Simulation summary

Within r2SCAN+rVV10, the reaction Al-O + HF → Al-F + H-O of one molecule with one Al-O bond in LaAlO3 in non-crystalline form (at one 1.76 Å bond picked for a low product, with the attacked Al bonded to 4 O, and the leaving O to 2 Al and 1 La at angles of 95° and 121° to the bond, in the product) (remark: a learned potential made the glass; other bonds change too; the molecule falls apart with no barrier; the attacked bond doesn't fully break) is found to have a distance between the attacked Al and the leaving O of 1.96 angstrom, an Al(attacked)–F(molecule) distance of 1.81 angstrom, a F(molecule)–H(transferred) distance of 2.58 angstrom and a leaving O–transferred H separation of 1.02 angstrom.